First-principles data

stannite HgCu2GeS4, silicon substitutional on mercury (Si_{Hg}), 1 out of 4 by r2SCAN+D3(BJ) => substitution energy E_sub 0.8 eV
copper oxide (CuO) in P4_2/mmc, #131, tin substitutional on copper (Sn_{Cu}), 1 out of 16 by r2SCAN meta-GGA => a-axis lattice constant 2.921 angstrom, cell parameter along the c axis 5.184 angstrom, mean dopant-site bond length (CN = 4) 2.075 angstrom, volumetric strain based on volume per atom 3.029 %
CoAg in P3m1, Cu substituting for Ag (site 1 of 2), 1 in 18 by r2SCAN meta-GGA => substitution energy E_sub -0.2 eV
Cd2MgS2Se in Imm2, #44, (100) face, slab thickness = 8.3 Å by r2SCAN meta-GGA => surface energy γ 0.5 J/m2
lanthanum palladium phosphide (La2Pd6P) in R-3m, #166, (0001) face, slab thickness = 17.0 Å by rev-vdW-DF2 (remark: doubtful: it includes the strain energy of another functional's geometry) => surface energy γ 1.2 J/m2
Bi2Sr2O2Te3 in C2/m, #12, (010) face, slab thickness = 4.2 Å by WC => electron affinity 3.2 eV
Rh-Pt-Cu compound RhPt2Cu8 in C2/m, #12, (001) face, slab thickness = 11.1 Å by r2SCAN meta-GGA => surface energy γ 2.0 J/m2
PtSrPoO6 in P312, #149 by HSE06 hybrid DFT => a-axis lattice constant 5.346 angstrom, cell parameter along the c axis 5.406 angstrom, density 7.293 g cm⁻³, mean NN distance 2.058 angstrom, minimum nearest-neighbour distance 1.990 angstrom